According to PET-OMAD-S (machine-learned potential), Sc₃Cu₂Li in P4/mmm (with the lattice vectors of Sc₃Cu₂Zn) has an elastic stiffness coefficient c44 of 45.45 GPa, a Hill-averaged Poisson ratio of 0.295, a polycrystalline longitudinal sound velocity of 5.049 km/s, a transverse wave speed cT in a polycrystalline solid of 2.724 km/s and a ΘD (elastic) of 352.0 K.

At the r2SCAN level, thallium astatide in Fm3̄m shows an elastic stiffness coefficient c44 of 2.57 GPa, a Hill-averaged Poisson ratio of 0.322, a polycrystalline longitudinal sound velocity of 1.786 km/s, a transverse wave speed cT in a polycrystalline solid of 0.915 km/s and a ΘD (elastic) of 85.18 K.

According to PET-MAD-S 1.6+D3(BJ) (machine-learned potential), Zr₂TiSn₂Se₁₀ in P3m1 has an elastic stiffness coefficient c44 of 9.74 GPa and a Hill-averaged Poisson ratio of 0.253.

According to MACE-MPA-0 (machine-learned potential), CaLaZn in I4mm has an elastic stiffness coefficient c44 of 19.81 GPa, a Hill-averaged Poisson ratio of 0.240, a polycrystalline longitudinal sound velocity of 3.544 km/s, a transverse wave speed cT in a polycrystalline solid of 2.072 km/s and a ΘD (elastic) of 217.7 K.

According to SevenNet-l3i5 (machine-learned potential), HfTi2W2N5 in R3m (remark: doubtful: it relaxed to a cell whose proportions differ from the given one's by over 8%) has an elastic stiffness coefficient c44 of 24.23 GPa, a Hill-averaged Poisson ratio of 0.452, a polycrystalline longitudinal sound velocity of 5.162 km/s, a transverse wave speed cT in a polycrystalline solid of 1.530 km/s and a ΘD (elastic) of 237.9 K.

According to MACE-MPA-0 (machine-learned potential), Ni₃Fe₄ in I4/mmm has an elastic stiffness coefficient c44 of 122.0 GPa and a Hill-averaged Poisson ratio of 0.371.

According to PET-OMat-S (machine-learned potential), HfTaSi in P-62m has an elastic stiffness coefficient c44 of 101.8 GPa, a Hill-averaged Poisson ratio of 0.293, a polycrystalline longitudinal sound velocity of 4.793 km/s, a transverse wave speed cT in a polycrystalline solid of 2.592 km/s and a ΘD (elastic) of 330.6 K.

According to SevenNet-l3i5 (machine-learned potential), CaBi2SnO6 in P-6m2 has an elastic stiffness coefficient c44 of 37.34 GPa, a Hill-averaged Poisson ratio of 0.365, a polycrystalline longitudinal sound velocity of 4.724 km/s, a transverse wave speed cT in a polycrystalline solid of 2.179 km/s and a ΘD (elastic) of 288.8 K.